Calculated properties

a-SiO₂ (4.1 OH/nm²), reaction toluidine → C7H8N* + H* (by N-H scission, opening one of the surface's Si-O bonds; toluidine = p-toluidine), surface cell area 1.45 nm², p = 10 Pa by transition-state theory on HSE06-D3(BJ)//r²SCAN+rVV10 (remark: r2SCAN+rVV10 missed its lab check on sticking probabilities; one patch of a glass that a learned potential made; the product can fall back, so it assumes a further step that takes 1 s; the slab has a lower form; with estimated vibrations) → base-10 logarithm of the per-site net rate in s⁻¹ at 150 °C, assuming no competing reactions -11.1, base-10 logarithm of the per-site net rate in s⁻¹ at 250 °C, assuming no competing reactions -11.7, base-10 logarithm of the per-site net rate in s⁻¹ at 350 °C, assuming no competing reactions -12.3, base-10 logarithm of the per-site net rate in s⁻¹ at 450 °C, assuming no competing reactions -12.7
amorphous Si3N4 with 4.3 NH2 and 4.3 NH per nm², reaction C5H7O2* + H* → Hacac at a full inhibitor layer of acetylacetone (enol) (bound by Hacac + NH2* → C5H7O2* + NH3; 3.4 per nm²), 1.16 nm² cell by transition-state theory on HSE06-D3(BJ)//r²SCAN+rVV10 (remark: r2SCAN+rVV10 missed its lab check on layers' densities and losses; a higher saddle may lie on the way; from a constrained structure, not a true saddle; its edge-sharing tetrahedra may be unusually reactive; one patch of a glass that a learned potential made; the loss may only thin the layer; the product isn't quite the equation's; the slab has a lower form; with estimated vibrations) → base-10 logarithm of the per-site net rate in s⁻¹ at 150 °C, assuming no competing reactions -39.6, base-10 logarithm of the per-site net rate in s⁻¹ at 250 °C, assuming no competing reactions -29.5, base-10 logarithm of the per-site net rate in s⁻¹ at 350 °C, assuming no competing reactions -22.6, base-10 logarithm of the per-site net rate in s⁻¹ at 450 °C, assuming no competing reactions -17.6
clean (0001) surface of ruthenium, reaction [C4H9S]* + Ru(C6H6)(chd) → [C4H9S]Ru(C6H6)* + chd (Ru(C6H6)(chd) = (benzene)(1,3-cyclohexadiene)ruthenium) at a full inhibitor layer of butanethiol (bound by BuSH → C4H9S* + ½ H2; 5.7 per nm²), less one molecule per cell,, surface cell area 1.57 nm², p = 10 Pa by transition-state theory on rev-vdW-DF2//r²SCAN+rVV10 (remark: not checked against measurements; from a constrained structure, not a true saddle; the final products' energy is unknown; with estimated vibrations) → base-10 logarithm of the per-site net rate in s⁻¹ at 150 °C, assuming no competing reactions -42.3, base-10 logarithm of the per-site net rate in s⁻¹ at 250 °C, assuming no competing reactions -34.5, base-10 logarithm of the per-site net rate in s⁻¹ at 350 °C, assuming no competing reactions -29.1
a-WO₃ surface (4.1 OH nm⁻²) representing the native oxide of tungsten, reaction RuCpEt(CO)2 → Ru(C5H5)(CO)2* + Et* (RuCpEt(CO)2 = dicarbonyl(cyclopentadienyl)(ethyl)ruthenium), surface cell area 1.46 nm², p = 10 Pa by transition-state theory on HSE06-D3(BJ)//r²SCAN+rVV10 (remark: r2SCAN+rVV10 missed its lab check on sticking probabilities; from a constrained structure, not a true saddle; one patch of a glass that a learned potential made; the product can fall back, so it assumes a further step that takes 1 s; with estimated vibrations) → base-10 logarithm of the per-site net rate in s⁻¹ at 150 °C, assuming no competing reactions -14.0, base-10 logarithm of the per-site net rate in s⁻¹ at 250 °C, assuming no competing reactions -14.0, base-10 logarithm of the per-site net rate in s⁻¹ at 350 °C, assuming no competing reactions -14.0, base-10 logarithm of the per-site net rate in s⁻¹ at 450 °C, assuming no competing reactions -14.0
bare Cu(111), reaction RuO4 → RuO4* (between the inhibitors) at a full inhibitor layer of benzenethiol (bound by PhSH → C6H5S* + ½ H2; 5.4 per nm²), less one molecule per cell,, 1.48 nm² cell, gas at 10 Pa by transition-state theory on rev-vdW-DF2//r²SCAN+rVV10 (remark: not checked against measurements; from a constrained structure, not a true saddle; the adsorbed precursor is ionized, so this holds only at about one per cell; the inhibitors move aside, over an unknown barrier; the top may be a constrained point on the way into the layer; with estimated vibrations) → base-10 logarithm of the per-site net rate in s⁻¹ at 150 °C, assuming no competing reactions -3.7, base-10 logarithm of the per-site net rate in s⁻¹ at 250 °C, assuming no competing reactions -2.9, base-10 logarithm of the per-site net rate in s⁻¹ at 350 °C, assuming no competing reactions -2.3
a-HfO₂ (6.7 OH/nm²), reaction O-H* + HfCp2Me2 → O-Hf(C5H5)2Me* + CH4 (HfCp2Me2 = bis(cyclopentadienyl)dimethylhafnium) at a full inhibitor layer of trimethoxy(propyl)silane (bound by Si(nPr)(OMe)3 + H* → SiC5H13O2* + CH4O; 2.5 per nm²), surface cell area 1.19 nm², p = 10 Pa by transition-state theory on HSE06-D3(BJ)//r²SCAN+rVV10 (remark: not checked against measurements; from a constrained structure, not a true saddle; one patch of a glass that a learned potential made; the final products' energy is unknown; with estimated vibrations) → base-10 logarithm of the per-site net rate in s⁻¹ at 150 °C, assuming no competing reactions -39.1, base-10 logarithm of the per-site net rate in s⁻¹ at 250 °C, assuming no competing reactions -32.2, base-10 logarithm of the per-site net rate in s⁻¹ at 350 °C, assuming no competing reactions -27.4
a-Ta₂O₅ (4.7 OH/nm²), reaction O-H* + Hf(NMe2)4 → O-Hf(NMe2)3* + HNMe2 (Hf(NMe2)4 = tetrakis(dimethylamido)hafnium) at a full inhibitor layer of acetic acid (bound by AcOH + OH* → C2H3O2* + H2O; 3.9 per nm²), less one molecule per cell,, surface cell area 1.27 nm², p = 10 Pa by transition-state theory on HSE06-D3(BJ)//r²SCAN+rVV10 (remark: not checked against measurements; from a constrained structure, not a true saddle; one patch of a glass that a learned potential made; the separated products may be too high; the slab has a lower form; with estimated vibrations) → base-10 logarithm of the per-site net rate in s⁻¹ at 150 °C, assuming no competing reactions 4.1, base-10 logarithm of the per-site net rate in s⁻¹ at 250 °C, assuming no competing reactions 4.1, base-10 logarithm of the per-site net rate in s⁻¹ at 350 °C, assuming no competing reactions 3.9
clean (110) surface of molybdenum, reaction [C4H9S]* + SiH3(NiPr2) → NiPr2* + [C4H9S]SiH3 (SiH3(NiPr2) = (diisopropylamino)silane) at a full inhibitor layer of butanethiol (bound by BuSH → C4H9S* + ½ H2; 5.9 per nm²), surface cell area 1.54 nm², p = 10 Pa by transition-state theory on optB88-vdW//r²SCAN+rVV10 (remark: not checked against measurements; from a constrained structure, not a true saddle; the final products' energy is unknown; with estimated vibrations) → base-10 logarithm of the per-site net rate in s⁻¹ at 150 °C, assuming no competing reactions -90.6, base-10 logarithm of the per-site net rate in s⁻¹ at 250 °C, assuming no competing reactions -73.6, base-10 logarithm of the per-site net rate in s⁻¹ at 350 °C, assuming no competing reactions -62.0
clean TiN (100) facet, reaction [C2H3O2]* + TiCl4 → Cl* + [C2H3O2]TiCl3* at a full inhibitor layer of acetic acid (bound by AcOH → C2H3O2* + ½ H2; 5.6 per nm²), surface cell area 1.78 nm², p = 10 Pa by transition-state theory on r²SCAN+rVV10 (remark: not checked against measurements; an unconfirmed saddle; the adsorbed precursor is ionized, so this holds only at about one per cell; the product can fall back, so it assumes a further step that takes 1 s; with estimated vibrations) → base-10 logarithm of the per-site net rate in s⁻¹ at 150 °C, assuming no competing reactions -9.8, base-10 logarithm of the per-site net rate in s⁻¹ at 250 °C, assuming no competing reactions -10.7, base-10 logarithm of the per-site net rate in s⁻¹ at 350 °C, assuming no competing reactions -11.2
clean (0001) surface of cobalt, reaction aniline → NHPh* + H* (by N-H scission), surface cell area 0.84 nm², p = 10 Pa by transition-state theory on optB88-vdW//r²SCAN+rVV10 (remark: r2SCAN+rVV10 missed its lab check on sticking probabilities; assumes that the H is carried off) → base-10 logarithm of the per-site net rate in s⁻¹ at 150 °C, assuming no competing reactions 4.3, base-10 logarithm of the per-site net rate in s⁻¹ at 250 °C, assuming no competing reactions 4.4, base-10 logarithm of the per-site net rate in s⁻¹ at 350 °C, assuming no competing reactions 4.3, base-10 logarithm of the per-site net rate in s⁻¹ at 450 °C, assuming no competing reactions 4.3
amorphous MoO₃ with an OH density of 4.1 nm⁻², as a model of native Mo oxide, reaction HfI4 → HfI3* + I*, surface cell area 1.46 nm², p = 10 Pa by transition-state theory on optB88-vdW//r²SCAN+rVV10 (remark: r2SCAN+rVV10 missed its lab check on sticking probabilities; a higher saddle may lie on the way; includes a rearrangement of the surface; no saddle was found; one patch of a glass that a learned potential made; the path is probably at a poor site; the product can fall back, so it assumes a further step that takes 1 s) → base-10 logarithm of the per-site net rate in s⁻¹ at 150 °C, assuming no competing reactions -1.2, base-10 logarithm of the per-site net rate in s⁻¹ at 250 °C, assuming no competing reactions -1.6, base-10 logarithm of the per-site net rate in s⁻¹ at 350 °C, assuming no competing reactions -3.6, base-10 logarithm of the per-site net rate in s⁻¹ at 450 °C, assuming no competing reactions -5.0
amorphous Al2O3 with 7.2 OH per nm², reaction O-[C4H12NSi]* + Ru(EtCp)2 → O-Ru(EtCp)* + [C4H12NSi]EtCp (Ru(EtCp)2 = bis(ethylcyclopentadienyl)ruthenium) at a full inhibitor layer of bis(dimethylamino)dimethylsilane (bound by SiMe2(NMe2)2 + H* → SiC4H12N* + C2H7N; 1.8 per nm²), 1.11 nm² cell, gas at 10 Pa by transition-state theory on HSE06-D3(BJ)//r²SCAN+rVV10 (remark: not checked against measurements; from a constrained structure, not a true saddle; one patch of a glass that a learned potential made; the final products' energy is unknown; the slab has a lower form; with estimated vibrations) → base-10 logarithm of the per-site net rate in s⁻¹ at 150 °C, assuming no competing reactions -69.9, base-10 logarithm of the per-site net rate in s⁻¹ at 250 °C, assuming no competing reactions -57.0, base-10 logarithm of the per-site net rate in s⁻¹ at 350 °C, assuming no competing reactions -48.2
H/Si(100)-(2×1) at one H per dimer atom, reaction MoO2Br2 → MoO2Br* + Br* (opening one of the surface's Si-Si bonds), surface cell area 1.18 nm², p = 10 Pa by transition-state theory on optB88-vdW//r²SCAN+rVV10 (remark: r2SCAN+rVV10 missed its lab check on sticking probabilities; a lower path may exist; the product can fall back, so it assumes a further step that takes 1 s; with estimated vibrations) → base-10 logarithm of the per-site net rate in s⁻¹ at 150 °C, assuming no competing reactions -16.3, base-10 logarithm of the per-site net rate in s⁻¹ at 250 °C, assuming no competing reactions -15.1, base-10 logarithm of the per-site net rate in s⁻¹ at 350 °C, assuming no competing reactions -14.9, base-10 logarithm of the per-site net rate in s⁻¹ at 450 °C, assuming no competing reactions -14.7
4H-SiC(0001), with one OH on each top Si atom, reaction O-H* + RuO4 → O-RuO3(OH)*, 0.98 nm² cell, gas at 10 Pa by transition-state theory on r²SCAN+rVV10 (remark: this method missed its lab check on sticking probabilities; a higher saddle may lie on the way; an electron probably moves on adsorption; on the hexagonally stacked one of this polytype's two terraces; the path was followed in a higher electronic state; the product can fall back, so it assumes a further step that takes 1 s) → base-10 logarithm of the per-site net rate in s⁻¹ at 150 °C, assuming no competing reactions -22.0, base-10 logarithm of the per-site net rate in s⁻¹ at 250 °C, assuming no competing reactions -20.2, base-10 logarithm of the per-site net rate in s⁻¹ at 350 °C, assuming no competing reactions -19.0, base-10 logarithm of the per-site net rate in s⁻¹ at 450 °C, assuming no competing reactions -18.1
hydroxylated monoclinic ZrO2(-111), with 4.5 bridging OH per nm², reaction [C5H7O2]* + MoO2Cl2 → Cl* + [C5H7O2]MoO2Cl* at a full inhibitor layer of acetylacetone (enol) (bound by Hacac + OH* → C5H7O2* + H2O; 3.0 per nm²), 1.33 nm² cell, gas at 10 Pa by transition-state theory on HSE06-D3(BJ)//r²SCAN+rVV10 (remark: not checked against measurements; an unconfirmed saddle; the product can fall back, so it assumes a further step that takes 1 s; with estimated vibrations) → base-10 logarithm of the per-site net rate in s⁻¹ at 250 °C, assuming no competing reactions -8.3, base-10 logarithm of the per-site net rate in s⁻¹ at 400 °C, assuming no competing reactions -9.7, base-10 logarithm of the per-site net rate in s⁻¹ at 550 °C, assuming no competing reactions -10.6
clean (110) surface of tungsten, reaction Ru(tmm)(CO)3 → Ru(tmm)(CO)3* (between the inhibitors; Ru(tmm)(CO)3 = tricarbonyl(trimethylenemethane)ruthenium) at a full inhibitor layer of ethanol (bound by EtOH → C2H5O* + ½ H2; 6.7 per nm²), less one molecule per cell,, surface cell area 1.48 nm², p = 10 Pa by transition-state theory on r²SCAN+rVV10 (remark: not checked against measurements; a structure isn't fully relaxed; from a constrained structure, not a true saddle; the inhibitors move aside, over an unknown barrier; the reference layer relaxed to a lower form; the top may be a constrained point on the way into the layer; with estimated vibrations) → base-10 logarithm of the per-site net rate in s⁻¹ at 150 °C, assuming no competing reactions -10.4, base-10 logarithm of the per-site net rate in s⁻¹ at 250 °C, assuming no competing reactions -9.0, base-10 logarithm of the per-site net rate in s⁻¹ at 350 °C, assuming no competing reactions -8.0
Cu₂O(100) with 5.6 bridging OH/nm² (model of native copper oxide), reaction C3H9OSi* + H2 → C3H10OSi + H* at a full inhibitor layer of (dimethylamino)trimethylsilane (bound by SiMe3(NMe2) + H* → SiC3H9* + C2H7N; 2.8 per nm²), surface cell area 1.43 nm², p = 10 Pa by transition-state theory on optB88-vdW//r²SCAN+rVV10 (remark: r2SCAN+rVV10 missed its lab check on layers' densities and losses; a higher saddle may lie on the way) → base-10 logarithm of the per-site net rate in s⁻¹ at 150 °C, assuming no competing reactions -8.2, base-10 logarithm of the per-site net rate in s⁻¹ at 250 °C, assuming no competing reactions -6.0, base-10 logarithm of the per-site net rate in s⁻¹ at 350 °C, assuming no competing reactions -4.6, base-10 logarithm of the per-site net rate in s⁻¹ at 450 °C, assuming no competing reactions -3.5